DFT results

With r2SCAN meta-GGA, we obtain for tetragonal Y₂RuPtC (No. 123) a closest Ru–C contact distance of 1.91 angstrom, a closest Y–C contact distance of 2.46 angstrom and a closest Y–Pt contact distance of 3.12 angstrom.
With r2SCAN meta-GGA, we obtain for monoclinic Ca₂Mo₂Si₂C (No. 12) a closest Mo–C contact distance of 1.99 angstrom, a minimum Si–Si interatomic distance of 2.51 angstrom and a closest Ca–C contact distance of 2.67 angstrom.
With r2SCAN meta-GGA, we obtain for rhombohedral RhPd₂Au (No. 166) a closest Rh–Pd contact distance of 2.72 angstrom and a minimum Au–Au interatomic distance of 2.79 angstrom.
Calculations on cubic TmZn (No. 221) with r2SCAN meta-GGA yield a closest Tm–Zn contact distance of 3.02 angstrom.
With r2SCAN meta-GGA, we obtain for monoclinic Li₄ZnRuO₆ (No. 5) a closest Ru–O contact distance of 1.91 angstrom, a closest Zn–O contact distance of 2.03 angstrom and a closest Li–O contact distance of 2.05 angstrom.
With r2SCAN meta-GGA, we obtain for Cu2ZrGa (P63/mmc) a closest Cu–Ga contact distance of 2.52 angstrom and a closest Cu–Zr contact distance of 2.73 angstrom.
Calculations on monoclinic FrRhF₄ (No. 15) with r2SCAN meta-GGA yield a closest Rh–F contact distance of 1.96 angstrom and a closest Fr–F contact distance of 3.00 angstrom.
Calculations on rhombohedral CaMg₂Cu₂Ge₂ (No. 166) with r2SCAN meta-GGA yield a closest Cu–Ge contact distance of 2.46 angstrom, a closest Mg–Cu contact distance of 2.71 angstrom and a closest Ca–Ge contact distance of 3.19 angstrom.
Calculations on orthorhombic CrAlGe (No. 43) with r2SCAN meta-GGA yield a closest Al–Ge contact distance of 2.59 angstrom and a closest Cr–Ge contact distance of 2.61 angstrom.
Calculations on tetragonal AgMnOS (No. 129) with r2SCAN meta-GGA yield a closest Mn–O contact distance of 2.00 angstrom, a closest Mn–S contact distance of 2.38 angstrom and a closest Ag–S contact distance of 2.64 angstrom.
With r2SCAN meta-GGA, we obtain for tetragonal Y₅ZrZn₄ (No. 123) a closest Y–Zn contact distance of 3.07 angstrom and a closest Y–Zr contact distance of 3.39 angstrom.
With r2SCAN meta-GGA, we obtain for monoclinic K₂ScCrS₄ (No. 10) a closest Cr–S contact distance of 2.49 angstrom, a closest Sc–S contact distance of 2.59 angstrom and a closest K–S contact distance of 3.08 angstrom.
Calculations on V3Mo3Fe (P21/m) with r2SCAN meta-GGA yield a closest V–Mo contact distance of 2.55 angstrom, a closest Mo–Fe contact distance of 2.57 angstrom and a closest V–Fe contact distance of 2.58 angstrom.
With r2SCAN meta-GGA, we obtain for NiRhCu6 (P4/mmm) a minimum Cu–Cu interatomic distance of 2.50 angstrom, a closest Ni–Cu contact distance of 2.50 angstrom and a closest Rh–Cu contact distance of 2.55 angstrom.
Calculations on tetragonal Ce₂Ir₄GeSi₃ (No. 115) with r2SCAN meta-GGA yield a closest Ir–Si contact distance of 2.38 angstrom, a closest Ir–Ge contact distance of 2.46 angstrom and a closest Ce–Ir contact distance of 3.16 angstrom.
With r2SCAN meta-GGA, we obtain for tetragonal WPt₃ (No. 139) a minimum Pt–Pt interatomic distance of 2.75 angstrom and a closest W–Pt contact distance of 2.75 angstrom.
Calculations on cubic MgRhIrSn (No. 216) with r2SCAN meta-GGA yield a closest Mg–Ir contact distance of 2.73 angstrom and a closest Rh–Sn contact distance of 2.73 angstrom.
Calculations on Ag2CrF7 (C2/c) with r2SCAN+U yield a closest Cr–F contact distance of 1.86 angstrom and a closest Ag–F contact distance of 2.18 angstrom.
Calculations on monoclinic CsTlHgBr₄ (No. 11) with r2SCAN+rVV10 yield a closest Hg–Br contact distance of 2.57 angstrom, a closest Tl–Br contact distance of 3.25 angstrom and a closest Cs–Br contact distance of 3.53 angstrom.
Calculations on monoclinic Co₂Rh₅Ir₂ (No. 12) with r2SCAN meta-GGA yield a minimum Co–Co interatomic distance of 2.55 angstrom, a minimum Ir–Ir interatomic distance of 2.59 angstrom, a closest Co–Rh contact distance of 2.60 angstrom, a minimum Rh–Rh interatomic distance of 2.64 angstrom and a closest Rh–Ir contact distance of 2.66 angstrom.
Calculations on La2Ni3ZnSi4 (P-4m2) with r2SCAN meta-GGA yield a closest Ni–Si contact distance of 2.35 angstrom, a closest Zn–Si contact distance of 2.46 angstrom and a closest La–Si contact distance of 3.12 angstrom.
Calculations on trigonal TlScCr₂O₈ (No. 164) with r2SCAN meta-GGA yield a closest Cr–O contact distance of 1.60 angstrom, a closest Sc–O contact distance of 2.08 angstrom and a closest Tl–O contact distance of 2.96 angstrom.
With r2SCAN meta-GGA, we obtain for tetragonal ZrAu (No. 129) a closest Zr–Au contact distance of 2.87 angstrom.
Calculations on monoclinic FeN₂Se₂ (No. 12) with r2SCAN+rVV10 yield a minimum N–N interatomic distance of 1.09 angstrom and a closest Fe–Se contact distance of 2.41 angstrom.
Calculations on Zr3Ti2Si3 (P63/mcm) with r2SCAN meta-GGA yield a minimum Ti–Ti interatomic distance of 2.67 angstrom and a closest Zr–Si contact distance of 2.71 angstrom.
Calculations on tetragonal TiNb₄Rh₅ (No. 123) with r2SCAN meta-GGA yield a closest Ti–Rh contact distance of 2.60 angstrom and a closest Nb–Rh contact distance of 2.78 angstrom.
Calculations on rhombohedral CoPt₃O₈ (No. 166) with r2SCAN+rVV10 yield a closest Co–O contact distance of 1.91 angstrom and a closest Pt–O contact distance of 2.00 angstrom.
Calculations on Hg3PuTe2F6 (C2/m) with r2SCAN+rVV10 yield a closest Pu–F contact distance of 2.19 angstrom and a closest Hg–Te contact distance of 2.66 angstrom.
Calculations on tetragonal Sc₄RuIr (No. 123) with r2SCAN meta-GGA yield a closest Sc–Ru contact distance of 2.73 angstrom and a closest Sc–Ir contact distance of 2.77 angstrom.
Calculations on rhombohedral Cs₂ScInBr₆ (No. 148) with r2SCAN+rVV10 yield a closest Sc–Br contact distance of 2.65 angstrom, a closest In–Br contact distance of 3.13 angstrom and a closest Cs–Br contact distance of 3.67 angstrom.
With r2SCAN meta-GGA, we obtain for rhombohedral Na₄Mn₃TaS₈ (No. 166) a closest Ta–S contact distance of 2.47 angstrom, a closest Mn–S contact distance of 2.48 angstrom and a closest Na–S contact distance of 2.79 angstrom.
With r2SCAN+rVV10, we obtain for triclinic C₁₀H₁₃BrO₄S (No. 2) a closest C–H contact distance of 1.08 angstrom, a closest C–O contact distance of 1.21 angstrom, a minimum C–C interatomic distance of 1.33 angstrom, a closest O–S contact distance of 1.44 angstrom and a closest C–Br contact distance of 2.01 angstrom.